DFT results

Crystal & Symmetry & Case & Theory & Result & measured \\
\hline
rock salt CaTe & Fm-3m & - & HSE06 & calculated smallest direct band-gap energy Eg,dir 3.53 eV & - \\
Li2CdGeSe4 & I-42m & - & r²SCAN+rVV10 & V/N 24.1 Å³ per atom & - \\
Th35N36 & P4/mmm & - & r2SCAN & V/N 17.5 Å³ per atom & - \\
GeNb4S4 & I4/mcm & - & r2SCAN & net magnetization 0.00 μB/atom & - \\
PbHf2O5 & P-1 & - & r2SCAN & ⟨γ⟩_Wulff 0.70 J/m2; Wulff area fraction of the main facet family 37 %; flatness of the Wulff construction 1.43; elongation of the crystal's equilibrium form 1.25; particle sphericity from the Wulff construction 0.86; E_f of a 5 nm nanoparticle -2.979 eV atom⁻¹ & - \\
Ag8Mn7PoF48 & P1 & - & r2SCAN & V/N 13.1 Å³ per atom & - \\
AgBiI4 & P2/c & (100) surface & r²SCAN+D4 & E_vac − E_VBM 6.20 eV & AgBiI4 (cubic, Fd-3m): ionisation energy 6.3 eV (film, UPS) \\
Pa2GeSe & I41/amd & - & r²SCAN+rVV10 & theoretical density 10.59 g cm⁻³; energy above the lowest-energy combination of other phases 5 meV atom⁻¹; E_coh 6.10 eV atom⁻¹; DOS(EF) 0.79 per eV per atom & - \\